DFT results

Task: estimate the BLYP result for TiVMo2O8 (No. 2) (remark: doubtful: it includes the strain energy of another functional's geometry).
Answer: formation enthalpy -2.40 eV per atom

Task: estimate the r²SCAN result for the (100) surface of Ga3Al2Sb5 (Imm2) (6.5 Å film).
Answer: CBM depth below vacuum 4.68 eV

Task: estimate the PBEsol+D3 result for the (0001) surface of beta-tin nitride (8.7 Å film).
Answer: workfunction 5.62 eV

Q: What does GGA-PBEsol give for the (010) surface of NaLiS2 (C2/m) (11.4 Å film)?
A: The ionisation energy is 4.74 eV.

Task: estimate the PBE+D3(BJ) result for a bismuth substitutional on tungsten (BiW) in 2H-tungsten diselenide (1 in 8).
Answer: lattice constant a 3.379 Å, c-axis length 12.64 Å, mean dopant-site bond length (CN = 6) 2.754 Å and volume change per atom 5.109 %

Q: What does DFT-LDA give for TiVO4 (No. 63)?
A: The density of states N(E) averaged over approximately EF ± 0.4 eV is 0.498 states/eV per atom and the maximum atom-resolved spin moment is 0.000 μ_B.

Task: estimate the GGA-PBE result for the (100) surface of SrCu2O3 (Cmmm) (4.0 Å film).
Answer: ⟨dNN⟩ 1.959 Å, film thickness t from the outermost nuclear positions 2.296 Å and shortest nearest-neighbor distance 1.850 Å

Task: estimate the GGA-PBEsol result for the (10-10) surface of vanadium aluminum carbide MAX phase (No. 194) (5.0 Å film).
Answer: specific surface energy 3.14 J/m^2

Q: What does GGA-PBE give for the (10-10) surface of dhcp aluminum (No. 194) (9.9 Å film)?
A: The specific surface energy is 0.87 J/m^2.
In experiments on Al (Fm-3m), the mean surface energy is 1.14 J/m² (at 23-32% of melting temperature, possibly oxidized surface, void annealing).

Q: What does RPBE give for the (001) surface of rock-salt HfC (Fm-3m) (13.9 Å film) (remark: doubtful: it includes the strain energy of another functional's geometry)?
A: The specific surface energy is 1.63 J/m^2.
Measurements on HfC (phase not stated) find a mean surface energy of 1.825 J/m² (1773 K, multiphase equilibrium).

Q: What does PW91 give for a neutral Si-on-Ni antisite in Co2NiSi6 (P-3m1) (36-atom cell, from the pure elements) (remark: doubtful: it includes the strain energy of another functional's geometry)?
A: The defect formation enthalpy ΔHf is 3.10 eV.

Q: What does r²SCAN+D3(BJ) give for a two-dimensional structure of Sn2S3Se (No. 8) (3 layers) (remark: doubtful)?
A: The CBM depth below vacuum is 5.10 eV.